Within r²SCAN, an O atom (bonded to 1 Ga and 3 Zn at 1.86 to 2.21 Å) in amorphous gallium zinc oxide with an atomic Ga:Zn ratio of 1:2 (quenched sample no. 2, free of defects) (remark: such values missed their lab check; a learned potential made the glass) is found to have a quadrupole coupling C_Q of ¹⁷O of 1.82 MHz and a field-gradient asymmetry η of 0.84.

Within r2SCAN+rVV10, free-standing monolayer 1T-PtSe2 with one Pt vacancy and one adsorbed Pd atom (binding site reached from above the sheet) (remark: this method missed its lab check) is found to have a height above the sheet's mid-plane of 2.87 Å.

Within harmonic transition-state theory on RPBE//rev-vdW-DF2, the reaction CNH* → NH* + C* on Mo/N-terminated β-Mo2N(001) (remark: the program warned about an electronic state; the saddle has no imaginary mode on a rigid slab) is found to have a log10 of the forward rate constant in s⁻¹ (200 °C) of -1.6, a log10 of the forward rate constant in s⁻¹ (300 °C) of 0.9 and a log10 of the forward rate constant in s⁻¹ (400 °C) of 2.7.

A N atom occupying an O lattice site in magnesium oxide (neutral charge state with 1 unpaired electron) was studied in PBEsol (remark: sensitive to a small gap between the defect's levels), where its on-site force constant of N (softest direction) equals 11.8 eV/Å², its on-site force constant of N (intermediate direction) equals 13.7 eV/Å² and its on-site force constant of N (stiffest direction) equals 14.0 eV/Å².

The reaction SiH2Cl* → SiH2* + Cl* (decomposition of an adsorbed fragment; the group's Cl moves to a surface Si atom that is three or more bonds from its site, and its Si atom bonds to a surface Si atom that is two bonds from its site) at the two atoms of one dimer (Si-SiH2Cl and Si-Cl) on otherwise adsorbate-free Si(001)-2×1 at −1.5% in-plane strain (lateral cell area of 2.29 nm²) was studied in r2SCAN+rVV10, where its Cl-Si distance at the transition state (a bond that the reaction forms) equals 2.31 Å, its Si-Si distance at the transition state (a bond that the reaction forms) equals 3.05 Å, its Si-Cl distance at the transition state (a bond that the reaction breaks) equals 2.45 Å and its lower bound on the transition state's imaginary frequency equals 158 cm-1.

the aqueous conversion of [FeCl3(H2O)3] (distorted octahedral, sextet) to [FeCl3(H2O)2] (trigonal bipyramidal, sextet) (any H2O consumed or released counted as liquid water) was studied in LC-ωPBE-D3(BJ)/SMD//B3LYP-D4 with no outer waters (remark: not checked against measurements), where its standard Gibbs energy change at 25 °C equals 2.7 kJ/mol.

Within LDA, polar orthorhombic (Pca21) ZrO2 with N on 3.12% of the anion sites and F on 3.12% of the anion sites (Zr32O60N2F2 cell at its equilibrium lattice parameters) is found to have a mean static permittivity (at fixed strain) of 24.0, a static permittivity along the long axis a (at fixed strain) of 21.1, a static permittivity along b (at fixed strain) of 25.4 and a static permittivity along the polar axis c (at fixed strain) of 25.5.

Within r2SCAN+rVV10, HfCp2Me2 adsorbed on bare Mo(110) (associative (non-dissociative) adsorption at 0.89 nm⁻²) (remark: partly dissociated, with a bond stretched by over 18%; at best metastable, as a reacted form is lower in r2SCAN+rVV10) is found to have a net Bader charge on the adsorbate of -1.22 e and a work function change on adsorption of -1.48 eV.

Within r2SCAN+rVV10, wurtzite Zn0.67Mg0.33O with tin substituted on 2.08% of cation sites and a compensating cation-vacancy concentration of 2.08% of cation sites (relaxed lattice parameters and positions (zero stress), one Zn30Mg16SnO48 SQS, no configurational averaging) is found to have a volume per cation site of 23.47 Å³, a c/a ratio of 1.558 and a mean internal parameter u of 0.3946.

Within r²SCAN, an O atom occupying a S lattice site paired with the H interstitial in 2H-molybdenum disulfide (2H polytype, at the measured lattice, charge +1, C3v symmetry, local vibrational mode: the highest of 3, mainly a stretch of O-H) is found to have an isotope shift of the harmonic wavenumber (D in place of the defect's H) of -980.8 cm-1, a harmonic H/D wavenumber ratio (D in place of the defect's H) of 1.373 and an isotope shift of the harmonic wavenumber (¹⁸O in place of ¹⁶O at the defect's O) of -11.9 cm-1.

An In atom (bonded to 5 O; 3.53 Å from the defect) at an O vacancy holding one H (charge -1; as H on metal; the missing O was bonded to 2 In and 2 Zn; nearest metals Zn at 1.8 Å, In at 2.0 Å, Zn at 2.3 Å, In at 2.7 Å and In at 3.7 Å) in amorphous mixed oxide of indium, gallium and zinc in the atomic proportions 5:1:6 was studied in LAK on r2SCAN geometries (remark: such values missed their lab check, which had only other elements; a learned potential made the glass; it may ionize in a larger cell; metals trap two of the electrons, and in HSE06 such forms are almost never as stable as charge +1), where its quadrupole coupling C_Q of ¹¹⁵In equals 217 MHz.

The initial uptake of tetrakis(dimethylamido)molybdenum after the inhibitor bis(dimethylamino)dimethylsilane (100 Pa; a full layer wherever it stays) on bare TiN(100) vs. amorphous Al2O3 (7.2 OH nm⁻²) (gas-phase precursor at a pressure of 10 Pa) was studied in transition-state theory on r2SCAN+rVV10 (no better than guessing on published processes) (remark: this method missed its lab check on sticking probabilities; first steps on ideal surfaces, not a film's selectivity; one patch of a glass that a learned potential made; the slab has a lower form; this approach missed its lab check on selectivity; uptake on TiN(100) is rough), where its log10 of the uptake rate on TiN(100) over that on Al2O3 (150 °C) equals -10.1.

Within ωB97M-V//ωB97X-D3(BJ), an intermediate in the gas-phase formation of RhH(CO)2 and AlH2Cl from RhCl(CO)2 and AlH3 via ligand exchange (singlet, both breaking and forming bonds present) (remark: not checked against measurements) is found to have an enthalpy at 298 K relative to the separated reactants of -243.1 kJ/mol.

Within transition-state theory on r2SCAN+rVV10, the reaction O-H* + Hf(NMe2)4 → O-Hf(NMe2)3* + HNMe2 (Hf(NMe2)4 = tetrakis(dimethylamido)hafnium) at a full inhibitor layer of (dimethylamino)trimethylsilane (bound by SiMe3(NMe2) + H* → SiC3H9* + C2H7N; 2.5 per nm²) on amorphous HfO2 with 6.7 OH per nm² (1.19 nm² cell, gas at 10 Pa) (remark: not checked against measurements; one patch of a glass that a learned potential made; the top may be a constrained point on the way into the layer; with estimated vibrations) is found to have a Arrhenius activation energy of the reaction from the adsorbed state (250 °C) of 1.59 eV, a log10 of the prefactor of the reaction from the adsorbed state in s⁻¹ (250 °C) of 9.8, a log10 of the rate constant of the reaction from the adsorbed state in s⁻¹ (250 °C) of -5.5 and a log10 of the reaction probability per collision (250 °C) of -16.7.

Within transition-state theory on ωB97M-V//r2SCAN+rVV10, the reaction O-[C6H15Si]* + Hf(NMe2)4 → O-Hf(NMe2)3* + [C6H15Si]NMe2 (Hf(NMe2)4 = tetrakis(dimethylamido)hafnium) at a full inhibitor layer of butyl(dimethylamino)dimethylsilane (bound by SiMe2(nBu)(NMe2) + H* → SiC6H15* + C2H7N; 2.1 per nm²), less one molecule per cell, on amorphous SiO2 surface with an OH density of 4.1 nm⁻² (1.45 nm² supercell, gas pressure 10 Pa) (remark: not checked against measurements; an unconfirmed saddle; one patch of a glass that a learned potential made; the slab has a lower form; with estimated vibrations) is found to have a log10 of the net rate per site in s⁻¹, ignoring competing reactions (150 °C) of -13.9, a log10 of the net rate per site in s⁻¹, ignoring competing reactions (250 °C) of -12.3 and a log10 of the net rate per site in s⁻¹, ignoring competing reactions (350 °C) of -11.2.

AlN(10-10), with one OH on each top Al and one H on each top N, after adsorbing 1.1 HF per nm² (A = 0.93 nm² per surface cell) was studied in r2SCAN+rVV10 (remark: a rebuilt layer, which a real surface needn't reach; the starting surface has a lower form), where its number of broken back bonds in the cell equals 6.